DFT results

At the DFT (r2SCAN) level, Cr substituting for W (site 2 of 3) in TiW7 (P-4m2) (1 in 28) shows a lattice constant a of 5.058 Å, a lattice constant c of 5.000 Å, a mean distance from the doped site to its 14 nearest neighbours of 2.911 Å and a change in volume per atom of -0.665 %.
At the DFT (r2SCAN) level, MgY2ZrO6 (P21/c, No. 14) shows a lattice constant a of 5.408 Å, a lattice constant b of 5.686 Å and a lattice constant c of 9.518 Å.
At the DFT (r2SCAN) level, Mn2Hg5 (P4/mbm, No. 127) shows a lattice constant a of 9.910 Å, a lattice constant c of 3.000 Å, a density of 12.55 g/cm³, a mean distance to the nearest neighbour of 2.945 Å and a shortest distance between two atoms of 2.935 Å. In the lab, it shows a = 9.74, c = 3 Å (tetragonal) and a density of 12.823 g/cm³ (specific gravity, pressed amalgam residue).
At the DFT (r2SCAN) level, gallium incorporated on the germanium sublattice (Ga_Ge) in TiGeN2O (Cc, No. 9) (1 in 6) shows a lattice constant a of 9.811 Å, a lattice constant b of 6.003 Å, a lattice constant c of 5.277 Å, a mean distance from the doped site to its 4 nearest neighbours of 1.893 Å and a change in volume per atom of 1.063 %.
According to DFT (r2SCAN), arsenic incorporated on the cobalt sublattice (As_Co) in L10 CoPt (P4/mmm, No. 123) (1 in 16) has a lattice constant a of 2.695 Å, a lattice constant c of 3.726 Å, a mean distance from the doped site to its 12 nearest neighbours of 2.722 Å and a change in volume per atom of 1.394 %.
At the DFT-PBEsol level, Al6PAs5 (Cm) shows a lattice constant a of 6.913 Å, a lattice constant b of 11.98 Å and a lattice constant c of 6.913 Å.
At the DFT (r2SCAN) level, nitrogen incorporated on the oxygen sublattice (N_O) in SrIn2O4 (Fd-3m, No. 227) (1 in 16) shows a lattice constant a of 9.490 Å, a mean distance from the doped site to its 4 nearest neighbours of 2.266 Å and a change in volume per atom of 0.636 %.
According to DFT (r2SCAN), Ge substituting for Al in V3Al (Pm-3n) (12.5% Ge) has a lattice constant a of 4.776 Å, a mean distance from the doped site to its 12 nearest neighbours of 2.648 Å and a change in volume per atom of -0.420 %.
At the DFT (r2SCAN) level, yttrium incorporated on the hafnium sublattice (Y_Hf) in ferroelectric orthorhombic HfO2 (12.5% Y) shows a lattice constant a of 5.241 Å, a lattice constant b of 5.105 Å, a lattice constant c of 5.128 Å, a mean distance from the doped site to its 7 nearest neighbours of 2.293 Å and a change in volume per atom of 2.745 %.
According to DFT-PBEsol, hafnium incorporated on the tungsten sublattice (Hf_W) in W2Fe3Si (P63/mmc, No. 194) (25% Hf) has a lattice constant a of 4.741 Å, a lattice constant c of 7.654 Å, a mean distance from the doped site to its 16 nearest neighbours of 2.819 Å and a change in volume per atom of 3.175 %.
According to DFT (r2SCAN), iron incorporated on the manganese sublattice (Fe_Mn) in H2MnSeO5 (C2/c, No. 15) (1 in 4) (remark: not the ground state) has a lattice constant a of 7.112 Å, a lattice constant b of 8.178 Å, a lattice constant c of 7.817 Å, a mean distance from the doped site to its 6 nearest neighbours of 2.125 Å and a change in volume per atom of -1.366 %.
At the hybrid DFT (HSE06) level, zinc incorporated on the aluminum sublattice (Zn_Al) (4-fold site) in CaAl2SiO6 (Cc, No. 9) (1 in 8) shows a lattice constant a of 9.777 Å, a lattice constant b of 8.617 Å, a lattice constant c of 5.297 Å, a mean distance from the doped site to its 4 nearest neighbours of 1.901 Å and a change in volume per atom of 1.620 %.
According to hybrid DFT (HSE06), Cu2InAlTe4 (I-42m) has a lattice constant a of 6.141 Å, a lattice constant c of 12.32 Å, a density of 5.570 g/cm³, a mean distance to the nearest neighbour of 2.634 Å and a shortest distance between two atoms of 2.603 Å.
At the DFT (r2SCAN) level, nitrogen incorporated on the oxygen sublattice (N_O) (site 4 of 6) in Ca2LaRuO6 (Pc, No. 7) (1 in 24) (remark: not the ground state) shows a lattice constant a of 5.614 Å, a lattice constant b of 5.853 Å, a lattice constant c of 9.844 Å, a mean distance from the doped site to its nearest neighbour of 1.671 Å and a change in volume per atom of 0.252 %.
According to DFT (r2SCAN), SrCu2Al3 (P6/mmm, No. 191) has a lattice constant a of 5.499 Å, a lattice constant c of 4.102 Å, a density of 4.570 g/cm³, a mean distance to the nearest neighbour of 2.691 Å and a mean distance from Sr to its 18 nearest neighbours of 3.345 Å.
According to DFT (r2SCAN), tungsten incorporated on the palladium sublattice (W_Pd) in MoSi2-type Ti2Pd (I4/mmm, No. 139) (11.1% W) has a lattice constant a of 3.106 Å, a lattice constant c of 9.904 Å, a mean distance from the doped site to its 8 nearest neighbours of 2.706 Å and a change in volume per atom of -0.061 %.
According to DFT-PBEsol, O substituting for N in Fe7GaN2 (Fm-3m) (1 in 8) has a lattice constant a of 7.402 Å, a mean distance from the doped site to its 6 nearest neighbours of 1.878 Å and a change in volume per atom of 0.883 %.
At the DFT (r2SCAN) level, KClF2 (R-3m, No. 166) shows a lattice constant a of 4.338 Å and a lattice constant c of 16.83 Å.
According to HSE06+D3, HfZr2S3Se3 (Cm) has a lattice constant a of 19.24 Å, a lattice constant b of 3.704 Å, a lattice constant c of 6.180 Å, a density of 5.234 g/cm³, a mean distance to the nearest neighbour of 2.584 Å and a β of the conventional cell of 90.01 °.
According to DFT-PBEsol, iodine incorporated on the bromine sublattice (I_Br) in Na3SmBr6 (R-3, No. 148) (8.33% I) has a lattice constant a of 7.401 Å, a lattice constant c of 20.36 Å, a mean distance from the doped site to its 4 nearest neighbours of 3.173 Å and a change in volume per atom of 1.712 %.
According to DFT (r2SCAN), Ti4Nb4Zn (I4/mmm, No. 139) has a lattice constant a of 9.445 Å and a lattice constant c of 3.420 Å.
At the DFT-PBEsol level, nickel incorporated on the platinum sublattice (Ni_Pt) in CrPt4PdP (P4/mmm, No. 123) (1 in 16) shows a lattice constant a of 3.878 Å, a lattice constant c of 6.764 Å, a mean distance from the doped site to its 2 nearest neighbours of 2.297 Å and a change in volume per atom of -1.090 %.
At the DFT-PBEsol level, ordered LiCl0.75Br0.25 (Pm-3m, No. 221) shows a lattice constant a of 5.172 Å.
At the DFT (r2SCAN) level, carbon incorporated on the nitrogen sublattice (C_N) (next to 1 Al) in Ga2AlNAs2 (P3m1, No. 156) (25% C) shows a lattice constant a of 3.732 Å, a lattice constant c of 18.69 Å, a mean distance from the doped site to its nearest neighbour of 1.942 Å and a change in volume per atom of 0.036 %.